With SOGGA, we obtain for tetragonal ordered ZrAgSi$_{1.5}$Ge$_{0.5}$ (No. 115) (remark: doubtful: it includes the strain energy of another functional's geometry) an energy of mixing ΔE$_{mix}$ (reference states: ZrAgGe$_{2}$ and ZrAgSi$_{2}$, both in space group P4/nmm) of 8.358 meV/atom. Calculations on tetragonal Pd-Cu compound Pd$_{2}$Cu (No. 139) with r2SCAN meta-GGA yield a unit cell dimension a of 2.731 Å, a c-axis lattice parameter of 11.12 Å, a density ρ of 11.07 g/cm3, an average nearest-neighbor distance of 2.618 Å and a shortest nearest-neighbor distance of 2.618 Å. With r2SCAN meta-GGA, we obtain for orthorhombic niobium palladium silicide NbPdSi (No. 62) a formation energy per atom of -0.72 eV atom⁻¹. With TM, we obtain for orthorhombic Ba$_{5}$Ge$_{2}$Bi (No. 69) a D(E) averaged from about 0.4 eV below to about 0.4 eV above E$_{F}$ of 0.540 states/eV per atom. With AM05, we obtain for a neutral vacant S site ($\mathrm{Va_{S}}$) in tetragonal lithium silver aluminum sulfide LiAgAl$_{2}$S$_{4}$ (No. 121) (40-atom cell, chemical potentials of the pure elements) (remark: doubtful: it includes the strain energy of another functional's geometry) an E$_{form}$ of 3.12 eV. With r2SCAN meta-GGA, we obtain for the (010) surface of SrGaSb (Pnma) (9.7 Å film) a CBM depth below vacuum of 3.54 eV. Calculations on hexagonal Hf$_{4}$AlC$_{2}$Se(11$\bar{2}$0) surface (No. 187) (5.0 Å thick layer) with HSE06 hybrid DFT yield a calculated band-gap energy of 0.00 eV. Calculations on MgZr3Ir2NiGa2 (Amm2) with r2SCAN meta-GGA yield a density ρ of 9.502 g/cm3, an average nearest-neighbor distance of 2.617 Å and an average distance between Ga and its 2 nearest neighbours of 2.441 Å. Calculations on a Cd substitutional on Pd ($\mathrm{Cd_{Pd}}$) (next to 4 Hf and 8 Pd) in tetragonal Sc-Hf-Pd compound ScHfPd$_{6}$ (No. 123) (1/24 substitution) with r2SCAN+rVV10 (remark: doubtful: the average over energy may be far from the value at the Fermi level itself, and can even change the other way) yield a D(E) averaged from about 0.4 eV below to about 0.4 eV above E$_{F}$ of 0.153 states/eV per atom. Calculations on monoclinic ordered NbTe$_{0.75}$Se$_{0.25}$S (No. 6) with HSE06+D3(BJ) yield a D(E) averaged from about 0.4 eV below to about 0.4 eV above E$_{F}$ of 0.586 states/eV per atom. Calculations on a neutral vacant Au site ($\mathrm{Va_{Au}}$) (next to 3 Bi and 5 Sb) in monoclinic In$_{3}$Au$_{4}$Sb$_{3}$Bi$_{2}$ (No. 8) (calculated in a cell of 36 atoms) with HSE12s yield a D(E) averaged from about 0.4 eV below to about 0.4 eV above E$_{F}$ of 0.348 states/eV per atom. With GGA-PBEsol, we obtain for the (110) surface of TiFe2Rh (F-43m) (4.2 Å film) (remark: doubtful) a D(E) averaged from about 0.2 eV below to about 0.2 eV above E$_{F}$ of 0.972 states/eV per atom, a spin polarization around the Fermi energy of -28.61 % and a maximum local spin moment of 2.751 μ_B. With HSE06 hybrid DFT, we obtain for an Al substitutional on Ga ($\mathrm{Al_{Ga}}$) in hexagonal Ca-Ag-Ga compound CaAg$_{3}$Ga$_{2}$ (No. 191) (1/12 substitution) a D(E) averaged from about 0.4 eV below to about 0.4 eV above E$_{F}$ of 0.324 states/eV per atom. Calculations on Pb4SSe3 (Pmm2) with r2SCAN meta-GGA yield a calculated max. energy gap near E$_{F}$ of 0.532 eV and a calculated gap between the highest occupied and lowest unoccupied levels of 0.532 eV. Calculations on Cl substituting for C in Ta2GaC MAX phase (P63/mmc) (1 in 8) with MS-B86bl (remark: doubtful: it includes the strain energy of another functional's geometry) yield a ΔE$_{sub}$ of 5.59 eV. Calculations on Hf2PtNiSi2 (R3m) with HSE06 hybrid DFT (remark: doubtful: it includes the strain energy of another functional's geometry) yield a formation energy per atom of -1.02 eV atom⁻¹. Calculations on a Cl substitutional on C ($\mathrm{Cl_{C}}$) in hexagonal Nb$_{2}$CN (No. 194) (1/8 substitution) with r2SCAN meta-GGA yield a ΔE$_{sub}$ of 0.96 eV. Calculations on triclinic Cu$_{2}$HfS$_{2}$Se (No. 2) with r2SCAN meta-GGA yield a unit cell dimension a of 3.781 Å, a lattice parameter b of 6.792 Å and a c-axis lattice parameter of 9.551 Å. With HSE06 hybrid DFT, we obtain for a neutral vacant Hf site ($\mathrm{Va_{Hf}}$) in monoclinic Sc$_{2}$HfSiO$_{7}$ (No. 8) (calculated in a cell of 44 atoms) a calculated max. energy gap near E$_{F}$ of 2.924 eV, a calculated gap between the highest occupied and lowest unoccupied levels of 2.388 eV, a total magnetization of the cell of 4 μ_B and a maximum local spin moment of 0.847 μ_B. Calculations on a neutral B interstitial in Mo2CoNi (I4/mmm) (32-atom cell) with GGA-PBEsol yield a D(E) averaged from about 0.4 eV below to about 0.4 eV above E$_{F}$ of 0.949 states/eV per atom, a spin polarization around the Fermi energy of 0.33 %, a total magnetization of the cell of 2.394 μ_B and a maximum local spin moment of 0.575 μ_B. Calculations on orthorhombic SrLaAgSTe$_{2}$(010) surface (No. 63) (7.2 Å thick layer) with HISS yield an ionization energy of 4.81 eV. Calculations on triclinic NbSe$_{2}$IBr (No. 2) with rVV10 yield an electron effective mass of 1.04 mₑ. With HISS, we obtain for tetragonal tungsten nitride WN (No. 109) a D(E) averaged from about 0.4 eV below to about 0.4 eV above E$_{F}$ of 0.284 states/eV per atom. Calculations on the (110) surface of CrMn2Co (P4/mmm) (6.0 Å film) with MACE-MPA-0 (machine-learned potential) yield a surface energy of 2.15 J m⁻². Calculations on Sn substituting for Ga in Sc4Pd2AuGa (R-3m) (1 in 4) with GGA-PBEsol yield a D(E) averaged from about 0.4 eV below to about 0.4 eV above E$_{F}$ of 0.758 states/eV per atom. With BEEF-vdW, we obtain for Zr substituting for Al in AlB2 (P6/mmm) (1 in 18) (remark: doubtful) a ΔE$_{sub}$ of -1.73 eV. Calculations on Zr2Ti3N5 (Immm) with r2SCAN meta-GGA yield a formation energy per atom of -1.88 eV atom⁻¹. With MACE-MPA-0 (machine-learned potential), we obtain for a Ni substitutional on Co ($\mathrm{Ni_{Co}}$) in C15 HfCo$_{2}$ (1/16 substitution) a ΔE$_{sub}$ of -0.26 eV. Calculations on monoclinic V-Mo compound VMo$_{4}$(001) surface (No. 12) (8.0 Å thick layer) with r2SCAN+SOC yield a D(E) averaged from about 0.2 eV below to about 0.2 eV above E$_{F}$ of 0.756 states/eV per atom. With optB88-vdW, we obtain for a 2D sheet of Ge$_{2}$O$_{3}$ a CBM depth below vacuum of 2.55 eV. With PET-OMat-S+D3(BJ) (machine-learned potential), we obtain for triclinic Mg$_{2}$Hg$_{4}$S$_{2}$TeSe$_{3}$ (No. 1) a cell volume per atom of 27.9 Å³ per atom. With HISS, we obtain for tetragonal Ga$_{2}$SiSe(110) surface (No. 122) (4.0 Å thick layer) an ionization energy of 5.82 eV.